{"formula": "V_O + NH complex near the a-Al2O3/a-InGaZnO4 interface", "case": "0.6 Å into the amorphous Al2O3 from interface 1", "xc": "HISS", "remark": "one site in one model; shallow levels aren't counted; the passivant doesn't stay bonded at the defect", "stable charge with the Fermi level at the VBM of amorphous InGaZnO4 [e]": 2, "stable charge with the Fermi level at the CBM of amorphous InGaZnO4 [e]": 0.00}
{"formula": "V_O + NH complex near the a-SiO2/a-InGaZnO4 interface", "case": "5.6 Å into the amorphous SiO2 from interface 1", "xc": "r2SCAN meta-GGA", "remark": "one site in one model; shallow levels aren't counted", "stable charge with the Fermi level at the VBM of amorphous InGaZnO4 [e]": 1, "stable charge with the Fermi level at the CBM of amorphous InGaZnO4 [e]": 0.00}
{"formula": "V_O near the a-HfO2/a-InGaZnO4 interface", "case": "6.5 Å into the amorphous InGaZnO4 from interface 2, at a site bonded to 1 Ga + 1 In + 1 Zn", "xc": "TASK", "remark": "one site in one model; shallow levels aren't counted; a nearby site is lower; a lower state of another sort isn't counted; a lower structure may be missing", "stable charge with the Fermi level at the VBM of amorphous InGaZnO4 [e]": 2, "stable charge with the Fermi level at the CBM of amorphous InGaZnO4 [e]": 0.00}